Ca2MnRe3O16 (Cm) / DFT (PBEsol) (remark: doubtful: it includes the strain energy of another functional's geometry) / energy relative to the composition-weighted average of CaMn2O8 and CaRe2O8 in their P-3m1 forms: 0.547 meV per atom
ScInS2 (P63/mmc) / DFT (PBEsol) (remark: doubtful: the gap is so narrow that the bands may be inverted) / hole eff. mass (directional harmonic avg.): 0.257 m0